DFT results

Formula, Symmetry, System, Functional, Remark, Result, experimental value
Hg3S2Se, P-3m1, -, r2SCAN, -, density of electronic states g(E) within roughly 0.2 eV on either side of the Fermi level 0.383 states/eV per atom, -
NiCu2AuSn2, I4mm, at the lattice parameters of AgCu2AuSn2, LAK, -, density of electronic states g(E) within roughly 0.2 eV on either side of the Fermi level 0.537 states/eV per atom, -
CuCdInO3, P3m1, at a pressure of 20 GPa, PBEsol+D3, -, density of electronic states g(E) within roughly 0.2 eV on either side of the Fermi level 0.294 states/eV per atom, -
TiMoCN, P3m1, "ε_[0001] = +0.5%, uniaxial", PBEsol, -, density of electronic states g(E) within roughly 0.2 eV on either side of the Fermi level 0.885 states/eV per atom; ⟨vF⟩ 2.605 10⁵ m/s; strain energy per atom 0.325 meV/atom; axial stress under uniaxial loading (tensile positive) 2.002 GPa, -
TiNi2Sb, P6_3/mmc, at the lattice parameters of HfNi2Sb, r2SCAN, -, density of electronic states g(E) within roughly 0.2 eV on either side of the Fermi level 0.786 states/eV per atom, -
simple cubic Ge, Pm-3m, -, PBE, -, density of electronic states g(E) within roughly 0.2 eV on either side of the Fermi level 0.481 states/eV per atom; ⟨vF⟩ 14.15 10⁵ m/s; GH 23.79 GPa; polycrystalline Young's modulus (Hill) 64.08 GPa; C11 149.4 GPa; C12 29.89 GPa, "Ge (Fd-3m): shear modulus 56.4 GPa (isotropic-solid value), Young's modulus 133 GPa (polycrystal, 298 K)"
TaNbCN, R3m, -, PBE, -, density of electronic states g(E) within roughly 0.2 eV on either side of the Fermi level 0.292 states/eV per atom; ⟨vF⟩ 7.674 10⁵ m/s, -
alpha-W, -, -, PBEsol, -, density of electronic states g(E) within roughly 0.2 eV on either side of the Fermi level 0.456 states/eV per atom; ⟨vF⟩ 8.199 10⁵ m/s; GH 155.6 GPa; polycrystalline Young's modulus (Hill) 402.2 GPa; C11 544.5 GPa; C12 213.0 GPa, "shear modulus 150 GPa (soft), Young's modulus 405 GPa (wire), C11 522.4 GPa (bcc, 298 K), C12 198 GPa (bcc)"
Mo2ReS6, -, sheet, PBEsol, -, density of electronic states g(E) within roughly 0.2 eV on either side of the Fermi level 0.485 states/eV per atom, -
Cs2RbAgF6, Fm-3m, -, rSCAN, -, density of electronic states g(E) within roughly 0.2 eV on either side of the Fermi level 1.001 states/eV per atom, -
HfTiW2Mo2, Imm2, -, LDA, -, density of electronic states g(E) within roughly 0.2 eV on either side of the Fermi level 0.490 states/eV per atom, -
PdPtGeSi, Pm, -, PBE, -, density of electronic states g(E) within roughly 0.2 eV on either side of the Fermi level 0.241 states/eV per atom, -
FePtMn2, F-43m, -, PBE, -, density of electronic states g(E) within roughly 0.2 eV on either side of the Fermi level 1.117 states/eV per atom; ⟨vF⟩ 1.946 10⁵ m/s; degree of spin polarisation around EF 32.19 %; largest local magnetic moment (spin contribution) 2.921 Bohr magnetons, -
BaCaZrNbO6, F-43m, -, PBEsol, -, density of electronic states g(E) within roughly 0.2 eV on either side of the Fermi level 0.205 states/eV per atom, -
SnSi3, C2, on the lattice of GeSi3, PBEsol, -, density of electronic states g(E) within roughly 0.2 eV on either side of the Fermi level 0.180 states/eV per atom, -
CoFePdNi5, P4/mmm, -, PW91, -, density of electronic states g(E) within roughly 0.2 eV on either side of the Fermi level 1.314 states/eV per atom; degree of spin polarisation around EF -77.72 %; largest local magnetic moment (spin contribution) 2.963 Bohr magnetons, -
CoNbAl6, C2/m, at the lattice parameters of TiNbAl6, LDA, -, density of electronic states g(E) within roughly 0.2 eV on either side of the Fermi level 0.496 states/eV per atom, -
ordered Si0.5Ge0.125Sn0.375, P2, "(001) biaxial strain, ε = -2%", PBE, -, "density of electronic states g(E) within roughly 0.2 eV on either side of the Fermi level 0.041 states/eV per atom; strain energy per atom 7.094 meV/atom; average in-plane normal stress (+ tensile, − compressive) -2.218 GPa", -
Ga2NP, P3m1, -, rSCAN, -, density of electronic states g(E) within roughly 0.2 eV on either side of the Fermi level 0.064 states/eV per atom, -
Heusler VMn2Al, Fm-3m, -, PBEsol, doubtful, density of electronic states g(E) within roughly 0.2 eV on either side of the Fermi level 0.716 states/eV per atom; ⟨vF⟩ 2.227 10⁵ m/s; degree of spin polarisation around EF -91.20 %; GH 110.0 GPa; polycrystalline Young's modulus (Hill) 280.4 GPa; C11 318.8 GPa, -
WMo2, Fmmm, -, revTPSS, -, density of electronic states g(E) within roughly 0.2 eV on either side of the Fermi level 0.533 states/eV per atom; ⟨vF⟩ 7.614 10⁵ m/s, -
SrCaRu2O6, I-42m, "(001) biaxial strain, ε = -1.6%", r2SCAN, "doubtful: the average over energy may be far from the value at the Fermi level itself, and can even change the other way", density of electronic states g(E) within roughly 0.2 eV on either side of the Fermi level 0.260 states/eV per atom, -
HfZrW2Cr2, Imm2, "ε_[010] = +1.6%, uniaxial", LAK, -, density of electronic states g(E) within roughly 0.2 eV on either side of the Fermi level 0.459 states/eV per atom, -
SrCaAl2O6, P4/mmm, "ε_[001] = -0.75%, uniaxial", PBEsol, -, density of electronic states g(E) within roughly 0.2 eV on either side of the Fermi level 0.635 states/eV per atom, -